Relaxed structures from a DFT study of these cases:
- tetrakis(dimethylamido)hafnium adsorbed on a full inhibitor layer of butyltrihydroxysilane (bound by Si(nBu)(OH)3 → SiC4H11O3* + ½ H2; 5.4 per nm²) on bare Cu(111)
- the reaction Hf(NMe2)4 → C8H23HfN4* + H* (by C-H scission; Hf(NMe2)4 = tetrakis(dimethylamido)hafnium) at a full inhibitor layer of butyltrihydroxysilane (bound by Si(nBu)(OH)3 → SiC4H11O3* + ½ H2; 5.4 per nm²) on bare Cu(111)
- the reaction Hf(NMe2)4 → Hf(NMe2)3* + NMe2* (Hf(NMe2)4 = tetrakis(dimethylamido)hafnium) at a full inhibitor layer of butyltrihydroxysilane (bound by Si(nBu)(OH)3 → SiC4H11O3* + ½ H2; 5.4 per nm²) on bare Cu(111)
- the reaction [C4H11O3Si]H* + Hf(NMe2)4 → [C4H11O3Si]Hf(NMe2)3* + HNMe2 (Hf(NMe2)4 = tetrakis(dimethylamido)hafnium) at a full inhibitor layer of butyltrihydroxysilane (bound by Si(nBu)(OH)3 → SiC4H11O3* + ½ H2; 5.4 per nm²) on bare Cu(111)
- tetrakis(dimethylamido)hafnium adsorbed on a full inhibitor layer of butyltrihydroxysilane (bound by Si(nBu)(OH)3 → SiC4H11O3* + ½ H2; 5.4 per nm²), less one molecule per cell, on bare Cu(111)
- the reaction Hf(NMe2)4 → C8H23HfN4* + H* (by C-H scission; Hf(NMe2)4 = tetrakis(dimethylamido)hafnium) at a full inhibitor layer of butyltrihydroxysilane (bound by Si(nBu)(OH)3 → SiC4H11O3* + ½ H2; 5.4 per nm²), less one molecule per cell, on bare Cu(111)
- the reaction Hf(NMe2)4 → Hf(NMe2)3* + NMe2* (Hf(NMe2)4 = tetrakis(dimethylamido)hafnium) at a full inhibitor layer of butyltrihydroxysilane (bound by Si(nBu)(OH)3 → SiC4H11O3* + ½ H2; 5.4 per nm²), less one molecule per cell, on bare Cu(111)

They can include metastable forms and reference structures, such as a clean host or a free molecule. Learned potentials proposed many of the starting structures, and made any amorphous part.

A slab (C40Cu108H112HfN4O24Si8), relaxed in r2SCAN+rVV10 with the first 54 atoms held:
297
Lattice="13.0813 0 0 -6.5407 11.3288 0 0 0 35" pbc="T T F"
Cu 2.907 0 6
Cu 7.267 0 6
Cu 11.628 0 6
Cu 0.727 1.259 6
Cu 5.087 1.259 6
Cu 9.448 1.259 6
Cu -1.454 2.518 6
Cu 2.907 2.518 6
Cu 7.267 2.518 6
Cu 0.727 3.776 6
Cu 5.087 3.776 6
Cu 9.448 3.776 6
Cu -1.454 5.035 6
Cu 2.907 5.035 6
Cu 7.267 5.035 6
Cu -3.634 6.294 6
Cu 0.727 6.294 6
Cu 5.087 6.294 6
Cu -1.454 7.553 6
Cu 2.907 7.553 6
Cu 7.267 7.553 6
Cu -3.634 8.811 6
Cu 0.727 8.811 6
Cu 5.087 8.811 6
Cu -5.814 10.07 6
Cu -1.453 10.07 6
Cu 2.907 10.07 6
Cu 1.454 0 8.056
Cu 5.814 0 8.056
Cu 10.174 0 8.056
Cu -0.727 1.259 8.056
Cu 3.634 1.259 8.056
Cu 7.994 1.259 8.056
Cu 1.454 2.518 8.056
Cu 5.814 2.518 8.056
Cu 10.174 2.518 8.056
Cu -0.727 3.776 8.056
Cu 3.634 3.776 8.056
Cu 7.994 3.776 8.056
Cu -2.907 5.035 8.056
Cu 1.454 5.035 8.056
Cu 5.814 5.035 8.056
Cu -0.727 6.294 8.056
Cu 3.634 6.294 8.056
Cu 7.994 6.294 8.056
Cu -2.907 7.553 8.056
Cu 1.454 7.553 8.056
Cu 5.814 7.553 8.056
Cu -5.087 8.811 8.056
Cu -0.727 8.811 8.056
Cu 3.634 8.811 8.056
Cu -2.907 10.07 8.056
Cu 1.454 10.07 8.056
Cu 5.814 10.07 8.056
Cu 4.337 0 10.078
Cu 13.049 0.002 10.113
Cu 6.546 1.247 10.102
Cu 10.896 1.228 10.101
Cu -0.025 2.479 10.12
Cu 4.355 2.534 10.127
Cu 8.698 2.502 10.068
Cu 10.91 3.741 10.078
Cu 2.198 3.76 10.119
Cu 0.01 5.012 10.058
Cu 4.35 5.012 10.127
Cu 8.724 5.038 10.12
Cu -2.186 6.267 10.095
Cu 2.163 6.27 10.142
Cu 6.56 6.277 10.121
Cu -0.023 7.509 10.122
Cu 4.35 7.534 10.069
Cu 8.713 7.53 10.093
Cu -2.174 8.799 10.096
Cu 2.159 8.78 10.12
Cu 6.508 8.783 10.092
Cu -0.002 10.043 10.096
Cu 4.333 10.046 10.139
Cu -4.371 10.073 10.07
Cu 2.148 11.286 10.117
Cu 2.168 1.259 10.16
Cu 6.547 3.769 10.167
Cu 9.422 1.21 12.04
Cu 5.07 1.285 12.045
Cu 0.743 3.7 12.042
Cu 9.461 3.739 12.042
Cu -1.427 4.934 12.047
Cu -3.658 8.832 12.048
Cu 7.239 10.069 12.028
Cu 5.127 6.272 12.055
Cu 2.929 7.51 12.109
Cu -1.51 7.567 12.144
Cu 7.285 7.596 12.142
Cu 0.695 8.697 12.131
Cu 5.081 8.78 12.146
Cu -1.485 10.086 12.075
Cu 0.7 1.228 12.209
Cu 2.931 2.507 12.224
Cu 7.31 2.475 12.176
Cu 11.59 2.456 12.176
Cu 5.141 3.8 12.231
Cu 2.91 5.032 12.193
Cu 7.346 5.06 12.213
Cu 0.696 6.203 12.181
Cu -3.581 6.281 12.173
Cu 2.811 10.047 12.176
Cu -3.652 11.298 12.158
Cu 0.684 11.296 12.169
Cu 5.045 11.258 12.191
O -0.465 5.342 13.79
O 4.309 8.028 13.83
O -0.547 10.869 13.792
O -2.533 7.021 13.879
O 7.621 8.029 14.037
O 7.616 2.402 14.098
O 11.095 2.457 14.061
O 2.776 5.266 14.12
O 0.089 8.33 14.133
O 7.957 5.366 14.242
O 2.427 9.848 14.233
O -3.66 11.081 14.197
O 0.705 1.253 14.311
O 3.08 2.588 14.316
O 5.457 4.003 14.308
O 4.896 11.13 14.267
H 8.861 5.008 14.523
H 0.738 2.203 14.642
H 10.62 3.734 14.637
H 5.542 4.945 14.629
H 0.884 7.899 14.6
H -3.063 10.342 14.559
H 5.73 10.725 14.633
H 2.508 10.771 14.638
H 5.578 0.827 14.698
H 8.615 1.515 14.749
H 3.929 2.187 14.65
H 0.361 4.31 14.683
Si -1.7 5.886 14.725
H 5.234 7.046 14.681
H -2.428 8.395 14.667
H 7.364 9.301 14.736
H 2.419 6.531 14.786
Si 3.29 8.621 14.946
Si -0.571 9.656 14.874
Si 10.889 1.187 15.023
O 10.307 4.648 14.976
Si 7.44 6.754 15.005
Si 1.59 0.14 15.143
Si 6.42 2.872 15.062
Si 2.563 3.983 15.064
O -2.169 9.265 15.114
O 9.278 0.863 15.182
O 5.337 1.626 15.242
O 0.939 3.668 15.197
O 5.827 6.432 15.205
O 2.175 7.433 15.224
O 7.133 10.177 15.229
H -0.043 6.724 16.331
C -1.11 6.477 16.4
H 0.89 10.897 16.396
H 5.095 9.32 16.459
C 0.25 10.014 16.502
H -0.681 2.185 16.646
H 8.06 3.734 16.629
H 4.111 4.96 16.646
C 8.302 6.937 16.642
H -1.618 7.424 16.614
H -4.051 7.752 16.551
C 4.011 9.192 16.564
H 3.186 1.021 16.73
C 11.676 1.364 16.703
C 6.99 3.505 16.716
C 3.362 4.163 16.735
H 0.935 9.173 16.674
H 3.611 10.2 16.735
C 2.131 0.733 16.811
H 8.892 6.028 16.808
H 12.259 0.456 16.901
H 3.927 3.246 16.945
H 6.492 4.467 16.89
H 1.584 1.652 17.051
H -0.7 4.646 17.493
H -2.365 5.176 17.604
C -1.33 5.539 17.592
H 4.248 7.388 17.74
C -0.641 10.156 17.739
H -1.209 11.093 17.688
H 7.359 1.693 17.842
H 10.218 2.564 17.768
H 1.937 5.422 17.77
H 2.64 8.069 17.821
H 6.919 8.158 17.778
C 3.703 8.337 17.798
H -1.384 9.351 17.768
H -3.98 10.161 17.757
H 9.945 0.841 17.905
C 10.734 1.602 17.886
C 6.755 2.604 17.93
C 2.448 4.463 17.924
H 6.599 6.441 17.892
C 7.409 7.179 17.862
H 5.71 2.269 17.96
H 1.654 3.709 17.998
H -5.62 10.718 18.01
C -4.579 11.06 17.955
C -1.035 6.241 18.914
H 0.012 6.57 18.92
H -1.638 7.157 18.961
H 0.793 9.201 19.008
C 0.185 10.114 19.02
H 0.897 10.949 19.018
C 4.06 9.067 19.089
H 5.13 9.308 19.081
H 3.535 10.03 19.101
H 3.415 0.645 19.244
C 11.484 1.585 19.214
H -0.834 2.373 19.198
C 7.085 3.317 19.236
H 8.14 3.617 19.222
C 3.226 4.504 19.235
H 4.002 5.277 19.16
H 8.719 6.147 19.206
C 8.194 7.109 19.165
H -4.106 7.878 19.152
C 2.366 0.325 19.298
H 12.031 0.637 19.298
H 6.507 4.248 19.279
H 3.76 3.552 19.358
H 1.781 1.236 19.474
H -0.733 4.465 20.123
C -1.322 5.384 20.137
H -2.377 5.098 20.17
H 9.999 2.686 20.35
H 1.782 5.689 20.335
C 3.708 8.282 20.344
H -1.331 9.279 20.315
H -3.805 9.761 20.289
C -0.658 10.14 20.285
H -1.274 11.041 20.338
C 10.574 1.76 20.42
C 2.347 4.761 20.448
H 4.218 7.316 20.364
C 7.319 7.27 20.398
H 2.633 8.088 20.391
H 6.752 8.203 20.36
C -4.373 10.681 20.448
H 9.861 0.933 20.493
H 7.369 1.551 20.468
H 5.733 2.207 20.511
C 6.792 2.479 20.471
H 6.6 6.45 20.476
H -5.427 10.407 20.543
H 1.627 3.95 20.584
H -1.092 5.912 21.065
H 3.988 8.825 21.25
H -0.037 10.109 21.183
H 7.913 7.283 21.315
H 11.14 1.792 21.353
H 7.031 3.016 21.392
H 2.936 4.839 21.365
H -4.048 11.106 21.4
H 3.484 2.019 21.671
H -2.996 7.874 22.153
H 5.611 10.867 22.153
H 1.917 2.077 22.492
H -2.065 9.299 22.631
H 6.579 9.455 22.609
C 2.996 2.053 22.659
H 5.362 0.734 22.813
C -2.643 8.458 23.018
C 6.008 10.297 23.009
H 3.291 3.004 23.128
N 3.354 0.921 23.477
H 8.118 7.216 23.602
H -1.961 7.809 23.588
H 5.141 9.891 23.554
C 4.779 0.857 23.738
H -0.855 1.556 23.673
N -3.739 8.933 23.828
N -6.242 11.119 23.859
H 5.145 1.765 24.242
H 5.018 0.007 24.391
C -0.445 0.887 24.444
C -4.533 7.857 24.385
Hf -4.297 10.807 24.376
H 7.706 8.255 24.967
H 11.791 0.534 25.055
H 0.197 1.491 25.093
H -3.947 7.211 25.056
H 2.699 1.849 26.181
N -4.052 11.098 26.387
C 2.659 1.086 26.963
H -4.161 9.08 26.966
C -4.042 10.073 27.407
H 3.592 1.159 27.543
H 1.834 1.346 27.646
H -3.097 10.07 27.972
H -4.854 10.214 28.137

A slab (C40Cu108H112HfN4O24Si8), relaxed in r2SCAN+rVV10 with the first 54 atoms held:
297
Lattice="13.0813 0 0 -6.5407 11.3288 0 0 0 35" pbc="T T F"
Cu 2.907 0 6
Cu 7.267 0 6
Cu 11.628 0 6
Cu 0.727 1.259 6
Cu 5.087 1.259 6
Cu 9.448 1.259 6
Cu -1.454 2.518 6
Cu 2.907 2.518 6
Cu 7.267 2.518 6
Cu 0.727 3.776 6
Cu 5.087 3.776 6
Cu 9.448 3.776 6
Cu -1.454 5.035 6
Cu 2.907 5.035 6
Cu 7.267 5.035 6
Cu -3.634 6.294 6
Cu 0.727 6.294 6
Cu 5.087 6.294 6
Cu -1.454 7.553 6
Cu 2.907 7.553 6
Cu 7.267 7.553 6
Cu -3.634 8.811 6
Cu 0.727 8.811 6
Cu 5.087 8.811 6
Cu -5.814 10.07 6
Cu -1.453 10.07 6
Cu 2.907 10.07 6
Cu 1.454 0 8.056
Cu 5.814 0 8.056
Cu 10.174 0 8.056
Cu -0.727 1.259 8.056
Cu 3.634 1.259 8.056
Cu 7.994 1.259 8.056
Cu 1.454 2.518 8.056
Cu 5.814 2.518 8.056
Cu 10.174 2.518 8.056
Cu -0.727 3.776 8.056
Cu 3.634 3.776 8.056
Cu 7.994 3.776 8.056
Cu -2.907 5.035 8.056
Cu 1.454 5.035 8.056
Cu 5.814 5.035 8.056
Cu -0.727 6.294 8.056
Cu 3.634 6.294 8.056
Cu 7.994 6.294 8.056
Cu -2.907 7.553 8.056
Cu 1.454 7.553 8.056
Cu 5.814 7.553 8.056
Cu -5.087 8.811 8.056
Cu -0.727 8.811 8.056
Cu 3.634 8.811 8.056
Cu -2.907 10.07 8.056
Cu 1.454 10.07 8.056
Cu 5.814 10.07 8.056
Cu 4.337 0 10.079
Cu 13.049 0.002 10.113
Cu 6.546 1.248 10.103
Cu 10.896 1.228 10.102
Cu -0.025 2.479 10.12
Cu 4.354 2.535 10.127
Cu 8.698 2.503 10.068
Cu 10.91 3.742 10.079
Cu 2.197 3.76 10.119
Cu 0.009 5.012 10.059
Cu 4.349 5.013 10.127
Cu 8.724 5.038 10.121
Cu -2.186 6.268 10.097
Cu 2.163 6.27 10.141
Cu 6.56 6.278 10.122
Cu -0.023 7.509 10.122
Cu 4.35 7.534 10.069
Cu 8.713 7.531 10.094
Cu -2.174 8.799 10.097
Cu 2.159 8.78 10.119
Cu 6.508 8.783 10.093
Cu -0.003 10.043 10.096
Cu 4.333 10.046 10.138
Cu -4.371 10.073 10.07
Cu 2.148 11.287 10.116
Cu 2.168 1.259 10.159
Cu 6.547 3.77 10.167
Cu 9.421 1.211 12.041
Cu 5.069 1.285 12.046
Cu 0.742 3.699 12.043
Cu 9.46 3.741 12.043
Cu -1.427 4.934 12.049
Cu -3.658 8.832 12.048
Cu 7.238 10.069 12.029
Cu 5.126 6.272 12.056
Cu 2.928 7.509 12.108
Cu -1.51 7.567 12.146
Cu 7.285 7.597 12.146
Cu 0.693 8.699 12.13
Cu 5.08 8.78 12.145
Cu -1.486 10.086 12.075
Cu 0.698 1.228 12.208
Cu 2.929 2.506 12.223
Cu 7.309 2.476 12.176
Cu 11.587 2.456 12.177
Cu 5.139 3.8 12.23
Cu 2.908 5.031 12.191
Cu 7.344 5.061 12.215
Cu 0.695 6.203 12.18
Cu -3.583 6.283 12.174
Cu 2.809 10.047 12.173
Cu -3.653 11.298 12.159
Cu 0.682 11.297 12.169
Cu 5.044 11.258 12.19
O -0.47 5.343 13.792
O 4.304 8.022 13.823
O -0.551 10.869 13.79
O -2.538 7.022 13.88
O 7.613 8.027 14.041
O 7.612 2.404 14.097
O 11.102 2.457 14.062
O 2.77 5.263 14.116
O 0.082 8.329 14.128
O 7.951 5.365 14.244
O 2.424 9.845 14.226
O -3.665 11.077 14.195
O 0.7 1.249 14.306
O 3.074 2.587 14.312
O 5.45 4.003 14.305
O 4.895 11.125 14.263
H 8.854 5.005 14.523
H 0.73 2.199 14.636
H 3.923 2.185 14.646
H 10.618 3.733 14.635
H 5.534 4.944 14.628
H 0.878 7.895 14.594
H -3.067 10.339 14.558
H 5.728 10.72 14.631
H 2.505 10.77 14.629
H 5.573 0.825 14.693
H 8.61 1.517 14.739
H 0.352 4.307 14.679
Si -1.707 5.886 14.726
H 5.228 7.041 14.681
H -2.431 8.395 14.668
H 7.359 9.296 14.738
H 2.412 6.525 14.778
Si 3.283 8.616 14.939
Si -0.574 9.655 14.872
Si 10.887 1.183 15.018
O 10.301 4.646 14.972
Si 7.433 6.751 15.01
Si 1.584 0.137 15.14
Si 6.413 2.872 15.06
Si 2.554 3.981 15.061
O -2.171 9.265 15.116
O 9.275 0.86 15.165
O 5.331 1.624 15.237
O 0.93 3.664 15.191
O 5.82 6.429 15.208
O 2.167 7.429 15.214
O 7.129 10.174 15.231
H -0.056 6.728 16.336
C -1.121 6.474 16.403
H 0.89 10.9 16.387
H 5.087 9.303 16.46
C 0.254 10.013 16.495
H 8.049 3.729 16.635
H 4.093 4.963 16.649
C 8.293 6.934 16.648
H -1.637 7.416 16.622
H -4.054 7.745 16.554
C 4.003 9.178 16.56
H 3.179 1.037 16.713
C 11.657 1.354 16.706
H -0.702 2.177 16.665
C 6.978 3.505 16.715
C 3.351 4.159 16.733
H 0.945 9.175 16.661
H 3.605 10.187 16.736
C 2.127 0.741 16.803
H 8.877 6.022 16.819
H 12.24 0.445 16.908
H 3.924 3.246 16.936
H 6.483 4.469 16.885
H 1.575 1.658 17.04
H -0.703 4.638 17.484
H -2.37 5.158 17.597
C -1.338 5.526 17.589
H 4.232 7.367 17.726
C -0.627 10.148 17.74
H -1.205 11.08 17.694
H 10.179 2.544 17.752
H 1.928 5.405 17.789
H 2.622 8.044 17.796
H 6.913 8.167 17.774
C 3.684 8.315 17.786
H -1.361 9.335 17.777
H -3.97 10.175 17.755
H 9.898 0.821 17.861
C 10.69 1.58 17.872
H 7.339 1.697 17.851
H 5.687 2.269 17.948
C 6.731 2.606 17.93
C 2.435 4.442 17.927
H 6.588 6.452 17.901
C 7.4 7.188 17.866
H 1.639 3.69 17.986
H -5.605 10.739 18.035
C -4.564 11.077 17.956
C -1.049 6.219 18.917
H -0.003 6.554 18.929
H -1.657 7.131 18.972
H 0.835 9.211 18.991
C 0.213 10.114 19.013
H 0.912 10.96 19.007
C 4.026 9.035 19.087
H 5.096 9.278 19.093
H 3.499 9.997 19.1
H 3.456 0.683 19.199
C 11.401 1.543 19.22
H -0.916 2.329 19.241
C 7.043 3.324 19.238
H 8.097 3.628 19.236
C 3.212 4.455 19.239
H 3.988 5.228 19.182
H 8.702 6.163 19.226
C 8.183 7.128 19.172
H -4.113 7.893 19.153
C 2.412 0.354 19.284
H 11.941 0.592 19.309
H 3.745 3.5 19.341
H 6.46 4.253 19.273
H 1.823 1.261 19.471
H -0.737 4.434 20.11
C -1.335 5.348 20.131
H -2.387 5.053 20.157
H 9.889 2.64 20.322
C 3.66 8.238 20.329
H 6.747 8.249 20.347
H -1.273 9.247 20.319
H -3.721 9.796 20.265
C -0.618 10.122 20.285
H -1.251 11.011 20.346
H 9.719 0.887 20.416
C 10.447 1.704 20.394
H 1.772 5.618 20.369
H 4.179 7.277 20.35
C 7.304 7.31 20.4
H 2.586 8.032 20.356
C -4.282 10.715 20.444
H 7.322 1.561 20.475
H 5.682 2.206 20.494
C 6.739 2.485 20.47
C 2.332 4.684 20.458
H 6.574 6.499 20.48
H 1.607 3.874 20.57
H -5.33 10.441 20.588
H -1.112 5.869 21.065
H 3.919 8.775 21.244
H 0.012 10.099 21.178
H 10.973 1.703 21.35
H 7.889 7.328 21.322
H 6.961 3.024 21.394
H 2.92 4.733 21.377
H -3.919 11.146 21.38
H 3.681 1.991 21.8
H 5.645 10.772 21.815
H -3.045 7.883 22.107
H -2.296 9.447 22.446
H 6.373 9.329 22.544
H 2.111 2.181 22.589
C 3.179 2.051 22.779
C 5.905 10.289 22.772
H 5.411 0.556 22.939
C -2.724 8.56 22.916
H -0.54 1.678 23.05
H 3.549 2.961 23.275
H 4.956 10.092 23.296
H -1.919 8.044 23.464
N 3.413 0.872 23.577
N -6.289 11.103 23.565
H 8.298 7.036 23.756
N -3.82 8.922 23.784
C 4.819 0.666 23.861
C -0.339 1.047 23.93
Hf -4.419 10.805 24.291
H 5.251 1.499 24.435
H 11.793 0.92 24.471
C -4.374 7.771 24.466
H -1.573 11.081 24.451
H 0.334 1.613 24.588
H -3.621 7.251 25.078
H 7.892 8.068 25.134
N -4.568 10.976 26.323
H 6.65 10.006 26.386
H 3.768 0.693 26.627
C -5.692 10.444 27.063
C 2.931 0.284 27.198
H -6.203 11.228 27.644
H 2.479 1.115 27.761
H -5.386 9.662 27.776
H -3.197 10.909 27.939

A slab (C36Cu108H101HfN4O21Si7), relaxed in r2SCAN+rVV10 with the first 54 atoms held:
278
Lattice="13.0813 0 0 -6.5407 11.3288 0 0 0 35" pbc="T T F"
Cu 2.907 0 6
Cu 7.267 0 6
Cu 11.628 0 6
Cu 0.727 1.259 6
Cu 5.087 1.259 6
Cu 9.448 1.259 6
Cu -1.454 2.518 6
Cu 2.907 2.518 6
Cu 7.267 2.518 6
Cu 0.727 3.776 6
Cu 5.087 3.776 6
Cu 9.448 3.776 6
Cu -1.454 5.035 6
Cu 2.907 5.035 6
Cu 7.267 5.035 6
Cu -3.634 6.294 6
Cu 0.727 6.294 6
Cu 5.087 6.294 6
Cu -1.454 7.553 6
Cu 2.907 7.553 6
Cu 7.267 7.553 6
Cu -3.634 8.811 6
Cu 0.727 8.811 6
Cu 5.087 8.811 6
Cu -5.814 10.07 6
Cu -1.453 10.07 6
Cu 2.907 10.07 6
Cu 1.454 0 8.055
Cu 5.814 0 8.055
Cu 10.174 0 8.055
Cu -0.727 1.259 8.055
Cu 3.634 1.259 8.055
Cu 7.994 1.259 8.055
Cu 1.454 2.518 8.055
Cu 5.814 2.518 8.055
Cu 10.174 2.518 8.055
Cu -0.727 3.776 8.055
Cu 3.634 3.776 8.055
Cu 7.994 3.776 8.055
Cu -2.907 5.035 8.055
Cu 1.454 5.035 8.055
Cu 5.814 5.035 8.055
Cu -0.727 6.294 8.055
Cu 3.634 6.294 8.055
Cu 7.994 6.294 8.055
Cu -2.907 7.553 8.055
Cu 1.454 7.553 8.055
Cu 5.814 7.553 8.055
Cu -5.087 8.811 8.055
Cu -0.727 8.811 8.055
Cu 3.634 8.811 8.055
Cu -2.907 10.07 8.055
Cu 1.454 10.07 8.055
Cu 5.814 10.07 8.055
Cu 10.884 1.229 10.085
Cu 6.494 1.261 10.103
Cu 0.014 2.501 10.096
Cu 8.713 2.492 10.119
Cu 2.183 3.749 10.085
Cu 6.521 3.748 10.099
Cu 10.894 3.783 10.097
Cu -0.027 5.032 10.099
Cu 4.362 5.011 10.12
Cu 8.735 5.022 10.104
Cu 2.171 6.276 10.059
Cu 6.531 6.287 10.095
Cu -0.009 7.524 10.092
Cu 4.378 7.545 10.109
Cu 8.71 7.516 10.105
Cu -2.164 8.801 10.111
Cu 2.179 8.819 10.065
Cu 6.528 8.783 10.113
Cu 4.374 10.043 10.122
Cu -4.367 10.063 10.079
Cu -0.036 10.061 10.074
Cu 2.17 11.321 10.062
Cu 6.513 11.328 10.127
Cu 2.171 1.235 10.172
Cu 4.337 2.502 10.163
Cu -2.193 6.28 10.162
Cu -2.204 11.306 10.181
Cu 11.617 2.497 12.033
Cu 7.268 5.005 12.034
Cu 2.896 7.572 12.03
Cu -3.617 8.784 12.037
Cu 0.742 8.822 12.049
Cu 0.699 11.32 12.021
Cu 9.425 1.233 12.129
Cu 7.251 2.475 12.143
Cu 0.688 3.747 12.071
Cu 9.434 3.725 12.12
Cu 2.934 5.045 12.064
Cu 5.069 6.281 12.129
Cu 0.721 6.355 12.108
Cu 7.278 7.547 12.137
Cu -1.437 7.553 12.149
Cu 2.859 10.033 12.082
Cu 7.256 10.044 12.06
Cu 0.669 1.241 12.205
Cu 5.036 1.234 12.215
Cu 2.857 2.496 12.209
Cu 5.108 3.751 12.195
Cu -1.452 4.99 12.211
Cu 9.442 6.277 12.22
Cu 5.08 8.82 12.241
Cu -1.429 10.052 12.238
Cu -3.678 11.267 12.227
Cu 5.079 11.312 12.199
O 1.491 5.148 13.486
O 3.491 11.312 13.627
O 9.593 3.492 14.163
O 4.898 6.212 14.196
O -0.798 7.446 14.16
O 7.274 7.458 14.17
O -0.992 10.061 14.24
O -4.222 10.711 14.236
O 0.446 1.152 14.26
O 5.188 3.764 14.266
O -1.428 5.023 14.31
O 9.317 6.179 14.279
O 5.067 8.777 14.27
O 4.965 1.208 14.426
O 7.377 2.29 14.439
O 2.732 3.042 14.419
H 8.724 3.1 14.435
H 3.689 3.337 14.418
H 5.087 5.235 14.397
H -1.003 6.462 14.363
H 8.051 6.818 14.38
H 5.154 0.232 14.55
H 3.407 8.63 14.545
H 7.624 1.313 14.615
H 0.32 2.078 14.65
H -3.792 9.878 14.575
O 2.505 9.012 14.684
H 0.418 10.653 14.666
Si 1.713 4.273 14.837
Si 5.778 7.454 14.848
H -0.475 4.056 14.886
Si 10.129 4.907 14.855
H -3.327 7.69 14.897
Si 2.744 10.625 14.912
Si 5.825 2.487 15
O 1.198 11.209 14.976
Si -1.336 8.718 15.065
H 6.026 9.861 15.096
Si 1.179 0.053 15.245
O 0.319 3.492 15.212
O -2.98 8.572 15.195
O 6.66 10.269 15.741
H 3.33 5.632 16.051
C 2.328 5.254 16.282
H 2.804 1.395 16.406
H 1.698 6.147 16.394
H 4.647 11.024 16.388
H 0.563 8.746 16.537
C 3.563 11.004 16.532
C 1.968 0.776 16.746
H 11.034 2.802 16.668
C 9.943 4.682 16.69
C 5.921 7.241 16.694
C -0.518 8.727 16.726
C 5.864 2.672 16.845
H 8.919 4.309 16.849
H 8.003 6.661 16.765
H 9.821 0.686 16.853
H 5.529 6.249 16.948
H 7.732 8.382 16.918
H 6.299 3.662 17.044
H -0.682 6.6 17.104
H 7.669 1.534 17.216
H 4.835 2.726 17.222
H -3.089 5.64 17.217
C 7.35 7.409 17.23
H 5.257 7.962 17.185
H 3.276 8.965 17.206
H -0.751 9.671 17.236
H -3.445 10.302 17.175
H 1.264 1.448 17.253
C 10.945 3.697 17.296
H -1.138 4.148 17.294
H 6.204 0.618 17.444
H 2.874 3.486 17.408
C 6.65 1.606 17.614
C 2.349 4.434 17.577
C -0.863 7.546 17.634
C 3.207 9.979 17.62
C -4.075 11.025 17.712
H 1.326 4.146 17.849
H -1.935 7.559 17.871
H 2.159 10.098 17.92
H -4.925 10.447 18.094
H 4.014 5.468 18.442
H 4.074 0.88 18.485
H 5.15 9.99 18.533
H 11.881 1.531 18.698
H 9.637 2.727 18.696
C 10.591 3.27 18.713
C 3.01 5.151 18.746
C 7.464 7.281 18.749
H 1.008 7.613 18.677
H 7.857 5.154 18.816
C 3.262 0.26 18.88
C -0.057 7.545 18.928
C 4.102 10.063 18.851
H 6.155 5.561 19.046
H 2.459 6.069 18.969
H 8.478 7.575 19.048
C 6.719 1.878 19.112
H 6.785 8.004 19.221
H -2.069 9.821 19.184
C 11.675 2.4 19.33
H 7.205 2.846 19.279
H 10.423 4.16 19.331
H -0.039 5.403 19.25
C 7.176 5.879 19.271
H 3.999 11.051 19.314
H -0.471 2.957 19.433
H 3.927 7.983 19.435
H 8.487 0.684 19.501
H 2.626 0.929 19.472
H 5.702 1.98 19.508
H -0.288 8.454 19.496
H 0.429 11.144 19.733
H 3.688 3.378 19.788
C -0.315 6.315 19.786
C -2.711 10.491 19.764
C 7.461 0.784 19.866
C 3.784 8.977 19.869
C 3.101 4.278 19.989
H -1.373 6.233 20.046
H 0.452 0.33 20.112
H 2.744 9.044 20.201
H -3.514 9.882 20.189
H 11.396 2.034 20.32
H 2.108 3.957 20.317
H 7.302 5.813 20.354
H -2.125 10.888 20.595
H 0.257 6.34 20.716
H 3.573 4.804 20.822
H 4.422 9.048 20.753
H 7.21 10.026 20.757
H 7.509 0.99 20.938
C -6.214 11.033 21.008
H -2.946 7.636 21.095
H 5.786 10.983 21.21
H 0.731 2.277 21.694
H 7.711 7.679 21.686
H 5.23 1.625 21.779
H 3.479 1.892 21.774
N 1.057 0.232 22.137
C -2.73 7.966 22.124
H -1.814 8.56 22.094
C 4.337 1.69 22.42
C 0.588 1.55 22.509
H -2.532 7.062 22.718
C 8.014 8.004 22.692
N -3.818 8.74 22.666
H -0.484 1.553 22.762
H 4.481 2.562 23.078
H 7.198 8.629 23.084
N 4.126 0.475 23.171
H 8.069 7.111 23.333
Hf -4.08 10.647 23.297
H 1.132 1.929 23.38
H -0.373 11.314 23.458
C 5.246 0.161 24.034
H -1.495 10.584 24.617
H 5.455 0.971 24.75
N -4.607 10.659 25.275
H 2.364 1.38 25.455
H 8.038 8.617 25.495
C 1.955 0.555 26.047
C -5.071 9.545 26.071
H 0.95 0.852 26.387
H 6.978 9.69 26.425
H 2.585 0.456 26.944
H -4.443 9.399 26.964
